SiMe3(NMe2) adsorbed on α-cristobalite SiO2(101) with 2.4 OSiMe3 and 2.4 OH per nm², coverage 0.61 per nm², intact by r²SCAN+rVV10 (remark: one of several forms of this termination) => distortion energy of the surface on adsorption 0.48 eV, E_def(adsorbate) 0.12 eV, interaction energy between the deformed adsorbate and the deformed surface -1.19 eV, dispersion component of the adsorption energy from the nonlocal correlation functional -0.64 eV